Computed values

dehydrated amorphous SiO2 with strained, exposed Si sites and 1.4 free OH/nm², surface O atom (bonded to 2 Si, and to Mo of the adsorbate; 0.5 Å below the adsorbate-free surface's top heavy atom) beside intact adsorbed MoOCl4, coverage 0.69 per nm² by r2SCAN+rVV10 (remark: one small patch, and a learned potential made the glass; the surface is metastable, as it has a lower form; at best metastable, as a reacted form is lower) → d_min(O–Si) 1.67 Å, largest bonded O–Si distance 1.90 Å, surface–adsorbate O–Mo bond length 2.25 Å
the gas-phase dissociative electron attachment e⁻ + CCl2BrI → CCl2I + Br⁻ by r2SCAN-D4//ωB97X-D3(BJ) (remark: not checked against measurements) → Eth (thermochemical, 0 K) -1.28 eV
2H-molybdenum disulfide, S-site N paired with H in an interstitial position (N_S–H_i), 2H polytype, at the measured lattice, charge 0, C3v symmetry, local vibrational mode: the 2nd highest of 5, a bend or wag of H across its bond to N, 2-fold degenerate by r2SCAN → harmonic vibrational frequency 886 1/cm, wavenumber ν̃ in the harmonic approximation for ²H on the defect's H site 683 1/cm, localised-mode wavenumber in the harmonic approximation for ¹⁵N rather than ¹⁴N on the defect's N site 882 1/cm
HfO2/SiO2 on Si(110), Si atom (bonded to 4 O at 1.59 to 1.63 Å; 2.4 Å into the amorphous SiO2 from the Si/SiO2 interface at the channel's upper face) in a stack by HSE06 (remark: one small model of the interface) → q_IAO(Si) in the ground state 1.81 e
amorphous Ta2O5 with 4.7 OH per nm², reaction O-Hf(NEtMe)3* + H2O → O-Hf(NEtMe)2(OH)* + HNEtMe (co-reactant's ligand exchange; following O-H* + Hf(NEtMe)4 → O-Hf(NEtMe)3* + HNEtMe; the grafted Hf is bonded to one O and one OH of the surface), 1.27 nm² cell by ωB97M-V//r2SCAN+rVV10 (remark: not checked against measurements; one patch of a glass that a learned potential made) → precursor-state adsorption energy before reaction (negative = bound) -0.77 eV, overall reaction energy, from separated reactants to separated products -0.21 eV, energy of reaction from isolated reactants to isolated products, at the best site identified -0.62 eV, reaction energy to the adsorbed product state, referenced to the separated reactants, before desorption -1.27 eV, E_des (product) 1.06 eV
water-solvated [MoO2F(OH)(H2O)2] complex, octahedral, singlet by B3LYP-D4/C-PCM with 12 explicit outer waters → d_avg(Mo–F) 1.939 Å, average Mo–O(oxo) bond length 1.708 Å, average Mo–O(hydroxide) bond length 1.893 Å, average Mo–O distance to the coordinated water molecules 2.325 Å, total number of HBs donated to the outer solvating waters 5, H-bond count with outer waters (solute as acceptor) 4
magnesium-doped ZrO2 in the polar Pca2_1 phase, Mg on 3.12% of cation sites with compensating V_O on 1.56% of O sites, (111) film at -1% biaxial strain, one quasi-random Zr31MgO63 cell by r2SCAN (remark: not checked against measurements) → cell length a 5.256 Å, b-axis lattice constant 5.058 Å, c-axis lattice constant 5.090 Å
amorphous mixed oxide of indium, gallium and zinc in the atomic proportions 2:1:2, Ga atom (with a share of the trapped electrons; neighbours O at 1.88, 1.90 and 1.92 Å; nearest metal In at 2.59 Å; 2.57 Å from the defect) at an O vacancy holding one H (charge -1; as H on metal; the missing O was bonded to 2 Ga and 1 Zn; nearest metals Zn at 1.7 Å, Ga at 1.8 Å, Ga at 2.6 Å, Zn at 2.9 Å and In at 3.2 Å) by LAK ΔSCF on r2SCAN geometries (remark: not checked against measurements; a learned potential made the glass; it may ionize in a larger cell; metals trap two of the electrons, and in HSE06 such forms are almost never as stable as charge +1; includes a lasting rearrangement of the glass; without the cell's charged background, about 0.2 eV higher per unit of positive charge) → ΔBE(Ga 2p) relative to the Ga mean in the defect-free film -0.49 eV
clean β-Si3N4(0001) slab, N atom (bonded to 2 C and Hf, and to Si of the surface; one of 3 alike) of intact adsorbed Hf(NMe2)4, coverage 0.67 per nm² by r2SCAN ΔSCF on r2SCAN+rVV10 geometries (remark: its lab check passed, but had no case like this; the surface is metastable, as it has a lower form; partly dissociated, with a bond stretched by over 18%) → N 1s core-level binding energy (CLBE, from the surface's pre-adsorption vacuum level, aligned to one measured peak) 404.65 eV, EB(N 1s) − EB(substrate N 1s) 2.01 eV, initial-state contribution to the N 1s core-level shift relative to the substrate peak 1.81 eV, N 1s final-state shift vs. the substrate line 0.20 eV
aqueous cleavage of the Ge-O bond of GeH(GeH3)2-OH (a cluster model of germanium) by HF2⁻, 3 further explicit waters, etchant at 1 mol/L, associative path by LC-ωPBE-D3(BJ)/SMD//B3LYP-D4 (remark: this method missed its lab check; no saddle was found, so a constrained structure stands in for it) → Gibbs free energy of TS3 (Ge-O bond cleavage) relative to the separated reactants at 25 °C 29.2 kJ mol⁻¹
GaAs (space group F-43m) doped with 6.9×10²⁰ cm⁻³ Se occupying 3.12% of the As sublattice, periodic array of neutral dopants, at the undoped r2SCAN lattice, no spin-orbit coupling by TASK on r2SCAN geometries (remark: the same calculation in HSE06 missed its lab check) → calculated shift in bandgap energy from the undoped to the doped crystal (host-like band edges) -0.046 eV
gaseous Hf(OtBu)4, name: tetrakis(tert-butoxo)hafnium by ωB97M-V without VV10//ωB97X-D3(BJ) → dipole moment μ 1.27 D
clean Cu(100), ordered monolayer of the thiol C6H6S (R-SH → RS* + ½ H2, R = phenyl), 5.26 molecules per nm², 2 per cell by rev-vdW-DF2 (remark: without the metal adatoms that real thiolates bind) → average number of bonds to the surface 4 per molecule, average S–Cu bond length (molecule–surface) 2.35 Å
isolated Mo adatom on Mo(110) with in-surface W at a concentration of 1/4 ML by transition-state theory on r2SCAN+rVV10 (remark: not checked against measurements; the added element's arrangement is assumed) → hop frequency per pathway in the easiest direction at 25 °C 13 s⁻¹, hop frequency per pathway in the easiest direction at 100 °C 2300 s⁻¹, hop frequency per pathway in the easiest direction at 250 °C 830000 s⁻¹, hop frequency per pathway in the easiest direction at 400 °C 2.2e+07 s⁻¹
gaseous InFI, name: fluoroiodoindium by r2SCAN-D4//ωB97X-D3(BJ) (remark: not checked against measurements; probably a little low, as the bonds to iodine come out too short) → EA_vert 2.53 eV, anion vertical electron detachment energy (VEDE) 3.31 eV
Se adatom on a freestanding 1T-phase SnSe2 monolayer by HSE06 (remark: such values missed their lab check) → (+2/0) defect level above the top of the valence band 0.43 eV, (+2/0) defect level below the bottom of the conduction band 1.09 eV, ε(+2/0) − E_vac -6.14 eV
the gas-phase reaction ReCp(CO)2(PMe3) → ReCp(CO)(PMe3) + CO by a collision-limit estimate on ωB97M(2)//PBE0-D3(BJ) (remark: not checked against measurements; a ground state's spin is unsure) → log10(k∞,max/s⁻¹) at 200 °C -15.8, log10(k∞,max/s⁻¹) at 300 °C -9.8, log10(k∞,max/s⁻¹) at 400 °C -5.6
a-InZnO (In:Zn = 1:3), Zn atom (bonded to 4 O; 2.99 Å from the defect) at interstitial H (charge -1; as H on metal; nearest metals Zn at 1.7 Å, Zn at 1.8 Å, In at 2.7 Å, Zn at 2.7 Å and Zn at 2.9 Å) by r2SCAN (remark: not checked against measurements; a learned potential made the glass; usually not the lowest form at this charge; without the cell's charged background, about 0.2 eV higher per unit of positive charge; with the core hole its sign may differ) → Zn 1s binding energy shift without final-state effects, relative to the Zn average in the defect-free film 0.12 eV, initial-state Zn 1s core-level binding energy shift relative to the same atom in the defect-free structure -0.12 eV
HfSiO4 (hafnium silicate) (space group I4_1/amd), vacancy on the Hf sublattice (V_Hf), charge -1, spin 1/2, about C1 symmetry, nucleus: O with 1 Si at 1.63 Å and 2 Hf at 2.11 to 2.33 Å, 2.74 Å from the atom with the most spin by r2SCAN on HSE06 geometries (remark: this charge is never the stable one) → ¹⁷O NQCC 2.68 MHz, spin-up minus spin-down electron count in the atom's Voronoi cell 0.041 electrons
reaction of H3PO4 with InCl2(H2O)–NH2 (model compound for InN) that cleaves the In–N linkage in aqueous solution, 3 further explicit waters, etchant at 1 mol/L, a path on which the metal first binds the new group by ωB97M-V/C-PCM//B3LYP-D4 (remark: this method missed its lab check; the change with temperature is unreliable; the metal has fewer neighbors than in many solids, so may react far more easily than its film; the metal may hold too few waters; ωB97M-V's barriers on metals are below measured ones) → decadic logarithm of the Eyring–Polanyi rate per bond in s⁻¹ at 80 °C with etchant at 1 mol dm⁻³ 2.5, decadic logarithm of the Eyring–Polanyi rate per bond in s⁻¹ at 160 °C with etchant at 1 mol dm⁻³ 4.4
sinoite (disilicon dinitride oxide), interstitial Ge (Ge_i) diffusion, path: the lowest for long-range travel along one line, charge +2 by r2SCAN (remark: not checked against measurements) → migration energy barrier 0.68 eV, migration volume ΔVm = ∂Em/∂P 4.0 Å3, ∂Em/∂ε_biax in the (001) plane, tensile strain positive -42 meV/%, dE_m/dε (uniaxial stress ∥ [100], tensile ε > 0) 30 meV/%
wurtzite GaN, (0001) film at -3% biaxial strain, uniform polarization reversal through the layered hexagonal structure by r2SCAN+rVV10 → half the switched polarization along c 147.3 μC/cm2, mean anion displacement relative to the cations 1.380 Å, effective anion charge averaged over the switching path -2.88 e
tetragonal (P42/nmc) ZrO2 with Ga on 6.25% of the cation sites and compensating vacancies on 1.56% of the O sites, clamped to the polar phase's (001) plane at 0% biaxial strain, in its own lowest orientation, one quasi-random Zr30Ga2O63 cell by r2SCAN (remark: not checked against measurements) → orientationally averaged ε∞ 4.96
HfO2 (polar orthorhombic, No. 29) doped with Sc on 3.12% of cation sites and F on 1.56% of anion sites, stress-free, one quasi-random Hf31ScO63F cell, uniform polarization reversal through the tetragonal structure by PBEsol (remark: not checked against measurements) → polarization reversal barrier 80.3 meV per formula unit, energy of the switched state relative to the initial state, with the dopant sites unchanged 3.3 meV per formula unit, half the switched polarization along c 53.1 μC/cm2
ordered Hf0.5Zr0.5O2 (space group Cmmm), O-site S (S_O), on the 4j site with 2 Hf + 1 Zr neighbours at a mean 2.10 Å by r2SCAN → shortest S–O bond length, q = +6 1.51 Å, S displacement from the ideal lattice site, charge state +6 1.84 Å, shortest S–O bond length, q = +4 1.60 Å, S displacement from the ideal lattice site, charge state +4 1.76 Å
gas-phase dissociation SeMeCl → SeMe + Cl by PBE0-D3(BJ)//ωB97X-D3(BJ) (remark: not checked against measurements) → bond dissociation energy (BDE) at 0 K 2.66 eV
ZnInGaO4 (indium gallium zinc oxide) (space group R3m), Ga-site Y (Y_Ga) by HSE06 (remark: a further charge may be stable) → single stable charge state of the dopant 0.00 e
disordered RuO2/Ru(0001) with 3.8 OH nm⁻², a stand-in for ruthenium's native oxide, reaction Ru(tmm)(CO)3 → Ru(tmm)(CO)2* + CO (Ru(tmm)(CO)3 = tricarbonyl(trimethylenemethane)ruthenium), 1.57 nm² cell by r2SCAN+rVV10 (remark: this method missed its lab check on barriers; one patch of a glass that a learned potential made; other bonds change too) → ΔETS (vs. separated reactants) 0.32 eV
amorphous mixed oxide of indium, gallium and zinc in the atomic proportions 2:1:1, Ga atom (neighbours O at 1.83, 1.87 and 1.89 Å; H at 1.60 Å; nearest metal Ga at 3.14 Å; 1.6 Å from the defect) at interstitial H (charge -1; as H on metal; nearest metals Ga at 1.6 Å, In at 2.1 Å, Ga at 2.9 Å, Ga at 3.3 Å and Ga at 3.7 Å) by r2SCAN (remark: not checked against measurements; a learned potential made the glass; usually not the lowest form at this charge; includes a lasting rearrangement of the glass; without the cell's charged background, about 0.2 eV higher per unit of positive charge; with the core hole its sign may differ) → Ga 1s binding energy shift without final-state effects, relative to the Ga average in the defect-free film -0.17 eV, initial-state Ga 1s core-level binding energy shift relative to the same atom in the defect-free structure -0.23 eV
a-InZnO (In:Zn = 1:1), O atom (of a hydroxyl; neighbours Zn at 2.06 Å (which has 4 O), In at 2.30 Å (6 O), In at 2.37 Å (6 O); H at 0.970 Å; 0.97 Å from the defect) at interstitial H (charge -1; as a hydroxyl; nearest metals Zn at 2.7 Å, In at 2.7 Å, In at 2.8 Å, Zn at 2.8 Å and In at 3.0 Å) by HSE06 on r2SCAN geometries (remark: such values missed their lab check; a learned potential made the glass; it may ionize in a larger cell; metals trap two of the electrons, and in HSE06 such forms are almost never as stable as charge +1; includes a lasting rearrangement of the glass) → electric quadrupole coupling constant C_Q of the O-17 nucleus -6.60 MHz, EFG asymmetry parameter η 0.17
F2 on the monoclinic HfO2(-111) facet, hydroxylated with 2.3 terminal and 2.3 bridging OH per nm² and carrying 2.3 H2O per nm², coverage 0.76 per nm², reacted: split into 2 × F (on Hf), 1 F-F bond opened by RPBE-D3//r2SCAN+rVV10 (remark: not checked against measurements; other products may be lower) → reactive adsorption energy from the gas (negative if exothermic) -3.16 eV
otherwise H-passivated Si(001)-2×1 surface with rebonded SB steps, reaction GeH4(g) → GeH3* + H* (dissociative adsorption) at the two atoms of the upper terrace's last dimer (bare Si and bare Si), 4.73 nm² cell by rev-vdW-DF2//r2SCAN+rVV10 (remark: not checked against measurements) → precursor-state adsorption energy before reaction (negative = bound) -0.22 eV, energy of reaction, from isolated reactants to product -2.20 eV